Simulation summary

NdAsSe (Amm2, No. 38), start: HSE06
functional: G0W0 from HSE06
remark: 4f levels left out
least direct gap by G0W0 from HSE06: 0.64 eV